DFT results

We ran ωB97M-V//ωB97X-D3(BJ) on gaseous GaMe(hmds) (name: (bis(trimethylsilyl)amido)(methyl)gallium) (remark: not checked against measurements) and found that its adiabatic ionisation energy is 5.45 eV.

When gaseous La(iPr)2 (name: diisopropyllanthanum) is calculated with ωB97M-V//ωB97X-D3(BJ) (remark: not checked against measurements), the adiabatic ionisation energy is 4.28 eV.

When gaseous ScH(OiPr) (name: hydrido(isopropoxo)scandium) is calculated with ωB97M-V//ωB97X-D3(BJ) (remark: not checked against measurements), the adiabatic ionisation energy is 5.94 eV.

We ran r²SCAN-D4//ωB97X-D3(BJ) on gaseous Cr(C6H6)(CO)3 (name: (benzene)tricarbonylchromium) (remark: not checked against measurements; the double hybrid and the other functionals disagree) and found that its adiabatic ionisation energy is 7.30 eV.

When gaseous Cr(CO)4(PMe3) (name: tetracarbonyl(trimethylphosphine)chromium) is calculated with r²SCAN-D4//ωB97X-D3(BJ) (remark: not checked against measurements; the double hybrid and the other functionals disagree; a ground state's spin is unsure), the adiabatic ionisation energy is 7.35 eV.

When gaseous SeMe(NHtBu) (name: (tert-butylamido)(methyl)selenium) is calculated with B2GP-PLYP-D3(BJ)//ωB97X-D3(BJ) (remark: not checked against measurements; the ion is at best metastable), the adiabatic ionisation energy is 7.24 eV, the AEA to a weakly bound anionic complex of fragments is -0.10 eV and the negative-ion vertical detachment energy (ion made up of loosely held fragments) is 2.20 eV.